* amorphous multicomponent oxide with In, Ga and Zn cations in a mole ratio of 4:2:3, O atom (bonded to 2 In, 1 Ga and 1 Zn; 2.79 Å from the defect) at interstitial H (charge +1; as a hydroxyl; nearest metals Ga at 2.3 Å, Zn at 2.4 Å, Ga at 2.8 Å, In at 3.1 Å and Zn at 3.2 Å): LAK on r²SCAN geometries (remark: such values missed their lab check; a learned potential made the glass; the sign means little, as η is near 1) quadrupole coupling C_Q of ¹⁷O -2.96 MHz
* gas-phase dissociative ionization e⁻ + Nb(NtBu)Cl → NbCl + NtBu⁺ (rearranged) + 2 e⁻: r²SCAN-D4//ωB97X-D3(BJ) (remark: not checked against measurements) thermochemical threshold energy at 0 K 11.20 eV
* Cl at the Σ5 (310)[001] symmetric tilt grain boundary in fcc Cu, one solute atom per 0.81 nm²: RPBE (remark: the same calculation in r2SCAN missed its lab check) segregation energy from a substitutional site in bulk Cu (negative if bound) (most stable site) -1.06 eV
* amorphous SiBCN with 8 at.% H (Si28B24N54C8H10 model), reaction B-C + NH3 → B-NH2 + H-C of one molecule with one B-C bond, local environment of one bond selected as typical: 1.55 Å long, 2 N and 1 C on the attacked B, 2 B and 2 Si on the outgoing C, whose other bonds lie at 99°, 111° and 118° to it: r²SCAN on r²SCAN+rVV10 geometries (remark: the same calculation in r2SCAN+rVV10 missed its lab check on reaction energies; the glass is a bond-switching model; this glass's gap and easiest reactions may be those of defects) reaction energy (from the free gas and the empty glass, negative if favourable) 0.28 eV
* gas-phase reaction As(OMe)3 → AsH(OMe)2 + HCHO: ωB97M(2)//PBE0-D3(BJ) (remark: not checked against measurements) reaction enthalpy at 298 K 130.2 kJ/mol
* PSG with a 1:8 P:Si atomic ratio (modeled as Si32P4O74), reaction P-O + H2O → P-OH + H-O of one molecule with one P-O bond, encounter complex before reaction at one bond taken as typical, 1.54 Å long, attacked P 4-fold coordinated by O, leaving O attached to 1 P and 1 Si at 157° from the bond: r²SCAN+rVV10 (remark: the glass is a bond-switching model; other bonds change too) Bader charge of the attacked P 3.78 e, Bader charge of the leaving O -1.60 e, Bader charge of the molecule's O -1.40 e, Bader charge of the transferred H 0.69 e
* gaseous CoH(chd), name: (1,3-cyclohexadiene)hydridocobalt: binary-encounter-Bethe (BEB) theory on Hartree-Fock orbitals with an ωB97M-V threshold (remark: not checked against measurements; Hartree-Fock's electronic state may differ from DFT's) electron-impact ionization rate coefficient (Maxwellian electrons, kT = 2 eV) 6.3e-16 m³/s, electron-impact ionization rate coefficient (Maxwellian electrons, kT = 3 eV) 4.1e-15 m³/s, electron-impact ionization rate coefficient (Maxwellian electrons, kT = 5 eV) 2.3e-14 m³/s, electron-impact ionization rate coefficient (Maxwellian electrons, kT = 10 eV) 1.1e-13 m³/s
* amorphous multicomponent oxide with In, Ga and Zn cations in a mole ratio of 1:4:1, Zn atom (neighbours O at 1.95, 2.01, 2.05 and 2.26 Å; nearest metal Ga at 2.81 Å; 1.78 Å from the defect) at an O vacancy (charge +1; the missing O was bonded to 2 Ga and 1 Zn; nearest metals Zn at 1.8 Å, Ga at 1.8 Å, Ga at 2.3 Å, Zn at 3.5 Å and In at 3.6 Å): HSE06 on r²SCAN geometries (remark: a learned potential made the glass; this form is never the stable one in HSE06) net s spin on the atom (in its PAW sphere) 0.037 electrons, net p spin on the atom (in its PAW sphere) 0.045 electrons, net d spin on the atom (in its PAW sphere) 0.015 electrons
* disordered RuO2 on Ru(0001) with an OH density of 3.8 nm⁻² (ruthenium native-oxide model), tricarbonyl(trimethylenemethane)ruthenium adsorbed, 1.57 nm² supercell: r²SCAN+rVV10 (remark: includes a change of the surface's moments; one patch of a glass that a learned potential made; the adsorbed molecule has a nearly broken bond) shortest distance from the molecule's C to the surface's Ru 1.89 Å, shortest distance from the molecule's Ru to the surface's O 1.97 Å, elongation of the molecule's most stretched Ru-C bond on adsorption 44 %, net Bader charge of the adsorbed molecule 0.23 e
* F at an interstitial site in amorphous In-Ga oxide (In:Ga = 3:1 at. ratio), fluoride site in the -1 state, F bound to 2 In (2.05, 2.18 Å), E_F at the CB edge, ref. ½F2: HSE06 (relaxed in HSE06) (remark: a learned potential made the glass; not checked against measurements; one site in one model) formation energy (charge -1) -2.81 eV
* cubic SiC [F-43m], tensile loading in the [110] direction, uniaxial stress state: r²SCAN strain energy (at 15% tensile strain) 260.6 meV/atom, strain energy (at 17.5% tensile strain) 336.0 meV/atom, strain energy (at 20% tensile strain) 415.3 meV/atom, strain energy (at 22.5% tensile strain) 496.9 meV/atom, strain energy (at 25% tensile strain) 579.5 meV/atom, strain energy (at 27.5% tensile strain) 662.0 meV/atom
* Si solute at the Σ9 (114)[1-10] STGB in bcc Mo, occupying Mo lattice sites, 1.19 solutes per nm²: r²SCAN shortest Si-Mo distance 2.54 Å, Bader charge of the Si solute -0.72 e, expansion normal to the boundary, relative to the clean one -0.06 Å
* amorphous In-Ga-Zn oxide (In:Ga:Zn = 10:1:1), O atom (bonded to 3 In and 1 Zn; 3.54 Å from the defect) at interstitial H (charge +1; as a hydroxyl; nearest metals In at 2.5 Å, In at 2.7 Å, Ga at 2.7 Å, In at 2.8 Å and In at 2.9 Å): r²SCAN (remark: such values missed their lab check; a learned potential made the glass; includes a lasting rearrangement of the glass) quadrupole coupling C_Q of ¹⁷O -2.26 MHz, field-gradient asymmetry η 0.29
* amorphous SiO2 with 4.1 OH per nm², reaction O-H* + O-Ru(C5H5)* → (O)2Ru* + CpH (later ligand exchange; following O-H* + RuCp2 → O-Ru(C5H5)* + CpH; the grafted Ru is bonded to one O and one OH of the surface), 1.45 nm² cell: r²SCAN+rVV10 (remark: one patch of a glass that a learned potential made) zero-point correction to the activation barrier -0.11 eV
* gas-phase reaction CoCp2 → CoCp + Cp: CCSD(T)//PBE0-D3(BJ) (remark: not checked against measurements; a ground state's spin is unsure; a large T1 diagnostic; the program warned about an electronic state) bond dissociation enthalpy at 298 K 428.8 kJ/mol
* electron-attachment-induced dissociation of gaseous HfH3(SH) into H and isomerized HfH2(SH)⁻: B2GP-PLYP-D3(BJ)//ωB97X-D3(BJ) (remark: not checked against measurements) thermochemical threshold energy at 0 K -0.14 eV
* amorphous multicomponent oxide with In, Ga and Zn cations in a mole ratio of 5:1:6, O atom (bonded to 1 In, 1 Ga and 1 Zn; 3.61 Å from the defect) at interstitial H (charge -1; as a hydroxyl; nearest metals Zn at 2.1 Å, In at 2.4 Å, Zn at 2.5 Å, Zn at 2.6 Å and Zn at 2.9 Å): HSE06 on r²SCAN geometries (remark: such values missed their lab check; a learned potential made the glass; the structure isn't a minimum in HSE06; it may ionize in a larger cell; metals trap two of the electrons, and in HSE06 such forms are almost never as stable as charge +1; includes a lasting rearrangement of the glass) quadrupole coupling C_Q of ¹⁷O 5.42 MHz
* Cu(111)/Si-terminated 3C-SiC(111) coincidence interface containing Zn, area per solute 0.72 nm², supercell with 13:9 surface cells, rotation angle 13.9°, in-plane strains in SiC of -1.4% and -1.4%: RPBE (remark: the same calculation in r2SCAN missed its lab check; an idealized interface, with no sites tried inside the SiC; the conductor would break within itself first) Rice-Wang change in the work of separation per solute atom (negative if embrittling) (solute on the Cu fracture surface) -0.18 eV
* reaction WH2Cp2* → WH2(cyclo[CCHCHCHCH])(Cp)* + H* on W(110): RPBE//rev-vdW-DF2 (remark: this method puts whole depositions too far uphill) reaction energy (each species adsorbed separately) -0.84 eV
* O interstitial in amorphous In-Ga-Zn-O (In:Ga:Zn = 1:3:2), site with a peroxide configuration at q = 0, O–Ga = 1.87 Å and O–Zn = 2.06, 2.44 Å on one O, O–Zn = 1.94, 1.99 Å on the other: r²SCAN (remark: a learned potential made the glass; not checked against measurements, and a related check on crystals missed; a single hole may be bound too weakly; one site in one model) transition level below conduction band (0/-1) 0.65 eV, transition level below conduction band (-1/-2) 1.16 eV, transition level above valence band (0/-1) 1.06 eV, transition level above valence band (-1/-2) 0.54 eV
* reaction Al(hfac)Cl2* → Al(hfac)Cl* + Cl* on Al-terminated θ-CuAl2(001), hfac: hexafluoroacetylacetonate: rev-vdW-DF2 Al-Cl distance in the transition state (breaking bond) 3.98 Å, magnitude of the transition state's imaginary frequency (rigid slab) 49 cm-1, net Bader charge on the adsorbate in the transition state -2.18 e, zero-point correction to the forward barrier -0.01 eV
* N_O defect in melt-quenched amorphous InGaZnO4 (quench rate: 3 K/ps), n-type limit (E_F at the CBM), chemical potentials set by ½N2 and ½O2, original first shell of the O site: Zn at 1.97 Å, In at 2.10, 2.27 and 2.45 Å: HSE06 (relaxed in HSE06) (remark: a learned potential made the glass; not checked against measurements, and a related check on crystals missed; one site in one model) formation energy (charge +1) 5.50 eV, formation energy (charge 0) 4.60 eV, formation energy (charge -1) 3.84 eV
* bare (100) face of TiN, reaction MoCl5 → MoCl4* + Cl* at a full inhibitor layer of 1-hexyne (bound by BuCCH → C6H9* + ½ H2; 5.6 per nm²), less one molecule per cell,, at a gas pressure of 10 Pa, in a 1.78 nm² simulation cell: transition-state theory on rev-vdW-DF2//r²SCAN+rVV10 (remark: not checked against measurements; from a constrained structure, not a true saddle; the adsorbed precursor is ionized, so this holds only at about one per cell; the inhibitors move aside, over an unknown barrier; the top may be a constrained point on the way into the layer; with estimated vibrations) Arrhenius activation energy of the reaction from the adsorbed state (400 °C) 0.63 eV, log10 of the rate constant of the reaction from the adsorbed state in s⁻¹ (400 °C) 7.4
* monoclinic (P21/c) HfO2 with La on 6.25% of the cation sites, Al on 6.25% of the cation sites and compensating vacancies on 3.12% of the O sites, stress-free, one quasi-random Hf28La2Al2O62 cell: HSE (remark: linear only in small fields) mean static permittivity (at fixed strain) 18.4, lowest principal static permittivity (at fixed strain) 16.1, middle principal static permittivity (at fixed strain) 18.1, highest principal static permittivity (at fixed strain) 21.1